DFT results

Calculations on the MgZrO$_{3}$(11$\bar{2}$6) surface (No. 161) with r²SCAN yield a surface energy of 1.8 J/m².

With r2SCAN+rVV10, we obtain for the (013) surface of Y2S3 (Fddd) a surface energy of 0.7 J/m².

With r²SCAN, we obtain for the Be$_{2}$BPN$_{4}$(110) surface (No. 82) (remark: may be polar) a surface energy of 2.9 J/m².

Calculations on the Ac$_{2}$SnO(132) surface (No. 63) with r²SCAN yield a surface energy of 0.7 J/m².

Calculations on the (331) surface of Ba3Pt7Au8 (Cmmm) with r²SCAN yield a surface energy of 1.1 J/m².

With r²SCAN, we obtain for the Cu$_{2}$CdGe$_{3}$S$_{8}$(001) surface (No. 81) a surface energy of 0.6 J/m².

With r²SCAN, we obtain for the Ni$_{6}$Zn$_{2}$C(001) surface (No. 123) a surface energy of 1.8 J/m².

Calculations on the (21-30) surface of Zr6CuAu2 (P-62m) with r²SCAN yield a surface energy of 1.7 J/m².

Calculations on the Y$_{4}$Sb$_{3}$O(110) surface (No. 129) with GGA-PBEsol yield a surface energy of 0.8 J/m².

With r²SCAN, we obtain for the HfMo$_{7}$(11$\bar{1}$) surface (No. 12) a surface energy of 3.1 J/m².

Calculations on the (010) surface of NiRh2Bi6 (P21/c) (no spin) with r²SCAN yield a surface energy of 0.7 J/m².

Calculations on the (11-1) surface of Ba16TiOsW6O40 (P1) with r²SCAN yield a surface energy of 0.5 J/m².